Simulation summary

Within r²SCAN+U, MnSbO<sub>2</sub>(PO<sub>4</sub>) [Pbcn] is found to have a sizes of spin moments (with spin-orbit coupling, Mn) of 4.28 μB. Within r²SCAN, NaCuUSe4 [P21/m] is found to have a sizes of spin moments (with spin-orbit coupling, U) of 1.57 μB. Na2NpGeO6 [P42/m] was studied in r²SCAN, where its sizes of spin moments (with spin-orbit coupling, Np) equals 0.77 μB and its net spin moment (with spin-orbit coupling) equals 0.93 μB per formula unit. Within r²SCAN+rVV10, bismuth palladium fluoride (BiPd<sub>2</sub>F<sub>8</sub>) [C2/m] is found to have a sizes of spin moments (with spin-orbit coupling, Pd) of 0.29 μB. Within r²SCAN+U, Sr2MnTeO6 [P21/c] is found to have a sizes of spin moments (with spin-orbit coupling, Mn) of 4.19 μB. the Hf-Fe-Ru compound Hf<sub>5</sub>FeRu<sub>4</sub> [P4/mmm] was studied in r²SCAN, where its sizes of spin moments (with spin-orbit coupling, Fe) equals 1.21 μB. cesium lithium osmium oxide (CsLiOs<sub>2</sub>O<sub>8</sub>) [C2/m] was studied in r²SCAN, where its sizes of spin moments (with spin-orbit coupling, Os) equals 0.28 μB. thallium zinc plutonium chloride (TlZn<sub>2</sub>PuCl<sub>8</sub>) [R-3] was studied in r²SCAN+U, where its sizes of spin moments (with spin-orbit coupling, Pu) equals 4.57 μB and its net spin moment (with spin-orbit coupling) equals 4.86 μB per formula unit.